## trigonal Sn3S2Se4 in P3m1, trigonal, under uniaxial strain of +0.5% in the [0001] direction
HSE06+D3(BJ) results
calculated E_g (direct): 1.710 eV
ΔE vs. the undeformed cell: 0.067 meV per atom
axial stress under uniaxial loading (tensile positive): 0.177 GPa